DFT results

Crystal & Symmetry & System & Method & Remark & Total (electronic + ionic) dielectric constant & observed \\
\hline
cubic double perovskite barium yttrium tantalate & - & +1% uniaxial deformation along [110] & DFT (PBE) & - & 64.8 & unstrained Ba2YTaO6 (Fm-3m): static permittivity 37.3 (ceramic, microwave frequency) \\
Sc2GaAlO6 & P-6m2 & - & DFT (PBEsol) & - & 21.7 & - \\
Al2PCl2Br & P2/m, monoclinic & shear strain of +3% between the [001] and [010] directions & PBE+D3(BJ) & doubtful: the cell may not be fully relaxed & 5.7 & - \\
wurtzite carborundum & - & - & DFT (PBEsol) & - & 10.6 & SiC (phase not stated): static permittivity 9.7 (substrate material) \\
K2NaGaAs2 & Ibam, orthorhombic & under biaxial strain of -3% in the (001) plane, other dimensions fixed & DFT (PBEsol) & doubtful & 12.6 & - \\
Al4SbAs3 & P-43m & - & DFT (PBEsol) & doubtful & 12.6 & - \\
trirutile-type lithium hexafluorotitanate & - & -1% uniaxial deformation along [100] & DFT (PBE) & - & 10.7 & - \\
B1 zinc monoxide & - & shear strain of +3% between the [110] and [001] directions & DFT (PBE) & - & 30.5 & unstrained ZnO (P63mc): static permittivity 9 (300 K, bulk) \\
forsterite (Mg2SiO4) & Pnma & at 1.5 GPa & DFT (PBEsol) & - & 6.9 & Mg2SiO4 (Pnma) at ambient pressure: static permittivity 6 (ceramic, at 1 MHz, bulk density 2.8 g/cm3) \\
SnSiC2 & P6_3mc, hexagonal & - & DFT (PBE) & - & 12.2 & - \\
aluminium trichloride & C2/m, monoclinic & 2 GPa & PBE+D3(BJ) & - & 5.8 & - \\
GaAl2N3 & P-3m1 & +1.2% biaxial strain in the (10-10) plane & DFT (PBEsol) & - & 28.7 & - \\
CsRbClI & R3m, rhombohedral & at the lattice parameters of CsKClI & DFT (PBE) & - & 5.4 & - \\
tetragonal lead(II) titanate & - & biaxially strained by +2% in the (001) plane & DFT (PBEsol) & - & 295.3 & unstrained PbTiO3 (tetragonal perovskite, P4mm): static permittivity 200 (298 K) \\
LuGaO3 & P3m1, trigonal & biaxially strained by -3.6% in the (0001) plane & DFT (PBEsol) & - & 10.9 & - \\
Ga2ScAlO6 & R3, rhombohedral & - & DFT (PBE) & - & 16.5 & - \\
MgZnO2 & P-4m2, tetragonal & under biaxial strain of +1.5% in the (001) plane, other dimensions fixed & DFT (PBE) & - & 8.2 & - \\
zirconium(IV) oxide & P4_2/nmc, tetragonal & 7.5 GPa & DFT (PBEsol) & - & 35.0 & ZrO2 (tetragonal, P42/nmc) at ambient pressure: static permittivity 26 (ceramic, 298 K, at 100 kHz) \\
Zr3SiO8 & P-43m, cubic & at the lattice parameters of Zr3TiO8 & DFT (PBEsol) & - & 21.2 & - \\
AlGa2PAs2 & Imm2, orthorhombic & - & DFT (PBEsol) & doubtful & 13.4 & - \\
beta-silver monoiodide & - & - & DFT (PBEsol) & doubtful & 7.0 & static permittivity 7 (β, wurtzite) \\
bismuth scandium oxide & R3c, rhombohedral & 5 GPa & DFT (r2SCAN) & - & 44.3 & - \\
GaAlP2 & P-4m2, tetragonal & biaxially strained by -1.2% in the (110) plane & DFT (PBEsol) & - & 11.5 & - \\
InGaAl2Sb4 & Pmm2, orthorhombic & - & DFT (r2SCAN) & doubtful & 13.9 & - \\
half-Heusler TiPtGe & F-43m, cubic & +1.6% uniaxial deformation along [001] & DFT (PBE) & - & 25.1 & - \\
NaHF2 & R-3m & - & DFT (PBEsol) & - & 4.3 & - \\
WN2 & P63/mmc & +2.4% uniaxial strain along [0001] & DFT (PBE) & - & 14.4 & - \\
WSSe & P-3m1, trigonal & +1.5% strain along the [11-20] axis, no transverse cell relaxation & PBE+D3(BJ) & - & 12.5 & - \\
NaIO2F2 & Cmcm, orthorhombic & under biaxial strain of +2.4% in the (010) plane, other dimensions fixed & DFT (PBEsol) & - & 9.0 & - \\
Pb2HfTiO6 & P4mm, tetragonal & input geometry with Cm symmetry & DFT (PBE) & - & 106.7 & - \\
wurtzite boron nitride & - & +3% strain along the [0001] axis, no transverse cell relaxation & PBE+D3(BJ) & - & 7.1 & unstrained BN (hexagonal, P63/mmc): static permittivity 4.15 (ceramic, 298 K, hot-pressed, field parallel to pressing direction, 100 Hz to 100 MHz) \\
TiSiC2 & P3m1, trigonal & +1% strain along the [0001] axis, no transverse cell relaxation & DFT (PBEsol) & doubtful & 23.5 & - \\